Simulation summary

Formula, Symmetry, Method, Result
Au2AgBa4, Pnma, DFT-r2SCAN, states at the Fermi level per eV per atom of its element (Ba 5d) 0.64; states at the Fermi level per eV per atom of its element (Ag 4d) 0.012; states at the Fermi level per eV per atom of its element (Au 5d) 0.018
Mn2Fe, C2/c, DFT-r2SCAN, states at the Fermi level per eV per atom of its element (Mn 3d) 0.44; states at the Fermi level per eV per atom of its element (Fe 3d) 0.56
GaZnBa, P-1, DFT-r2SCAN, states at the Fermi level per eV per atom of its element (Ba 5d) 0.46; states at the Fermi level per eV per atom of its element (Zn 3d) 0.008; states at the Fermi level per eV per atom of its element (Ga 4s) 0.024; states at the Fermi level per eV per atom of its element (Ga 4p) 0.44
Al4Ga4Mn4Y, I4/mmm, DFT-r2SCAN, states at the Fermi level per eV per atom of its element (Y 4d) 0.46; states at the Fermi level per eV per atom of its element (Mn 3d) 0.86; states at the Fermi level per eV per atom of its element (Ga 4s) 0.037; states at the Fermi level per eV per atom of its element (Ga 4p) 0.22; states at the Fermi level per eV per atom of its element (Al 3p) 0.16
Ga3AuMg, P2_1/m, DFT-r2SCAN, states at the Fermi level per eV per atom of its element (Au 5d) 0.052; states at the Fermi level per eV per atom of its element (Ga 4s) 0.089; states at the Fermi level per eV per atom of its element (Ga 4p) 0.24
Ga8Pd2Mg, C2/m, DFT-r2SCAN, states at the Fermi level per eV per atom of its element (Pd 4d) 0.24; states at the Fermi level per eV per atom of its element (Ga 4s) 0.11; states at the Fermi level per eV per atom of its element (Ga 4p) 0.26
GaIr2BaB, I4mm, DFT-r2SCAN, states at the Fermi level per eV per atom of its element (Ba 5d) 0.19; states at the Fermi level per eV per atom of its element (Ir 5d) 0.11; states at the Fermi level per eV per atom of its element (Ga 4s) 0.003; states at the Fermi level per eV per atom of its element (Ga 4p) 0.10; states at the Fermi level per eV per atom of its element (B 2p) 0.11
CaLa3Y3, P-1, DFT-r2SCAN, states at the Fermi level per eV per atom of its element (Ca 3d) 0.45; states at the Fermi level per eV per atom of its element (La 5d) 0.99; states at the Fermi level per eV per atom of its element (La 4f) 0.11; states at the Fermi level per eV per atom of its element (Y 4d) 1.08
AuPtPd2, R3m, DFT-r2SCAN, states at the Fermi level per eV per atom of its element (Pd 4d) 1.24; states at the Fermi level per eV per atom of its element (Pt 5d) 1.52; states at the Fermi level per eV per atom of its element (Au 5d) 0.17
AlCu2La2, C2/c, DFT-r2SCAN, states at the Fermi level per eV per atom of its element (La 5d) 1.01; states at the Fermi level per eV per atom of its element (La 4f) 0.10; states at the Fermi level per eV per atom of its element (Cu 3d) 0.087; states at the Fermi level per eV per atom of its element (Al 3p) 0.40
Ni4HfSc2Ge4, Immm, DFT-r2SCAN, states at the Fermi level per eV per atom of its element (Sc 3d) 0.56; states at the Fermi level per eV per atom of its element (Hf 5d) 0.91; states at the Fermi level per eV per atom of its element (Ni 3d) 0.78; states at the Fermi level per eV per atom of its element (Ge 4s) 0.016; states at the Fermi level per eV per atom of its element (Ge 4p) 0.31
TiHfSbAs, P-3m1, DFT-r2SCAN, states at the Fermi level per eV per atom of its element (Hf 5d) 0.52; states at the Fermi level per eV per atom of its element (Ti 3d) 0.65; states at the Fermi level per eV per atom of its element (Sb 5s) 0.005; states at the Fermi level per eV per atom of its element (Sb 5p) 0.048; states at the Fermi level per eV per atom of its element (As 4s) 0.001; states at the Fermi level per eV per atom of its element (As 4p) 0.026